DFT results

Within MACE-MPA-0 (machine-learned potential), CoB (Pnma) (under biaxial strain of +1.5% in the (010) plane) is found to have an elastic strain energy of 3.485 meV/atom and a mean biaxial stress (tension positive) of 4.562 GPa.
Within CHGNet 0.3.0 (machine-learned potential), Sr2Bi2O7 (Imma) (-2.4% uniaxial strain along [001], other dimensions held) is found to have a lowest optical phonon frequency at Γ (imaginary shown as negative) of -180.2 cm⁻¹.